First-principles data

When O on a monolayer Hf skin over a Ta interlayer on Hf(0001) is calculated with the mean of r2SCAN and BEEF-vdW (remark: may be unconverged), the ΔΦ at 1/4 ML is -0.11 eV.
We ran the mean of r2SCAN and BEEF-vdW on oxygen on Pt(111) (remark: may be unconverged) and found that its ΔΦ at 1/4 ML is 0.12 eV.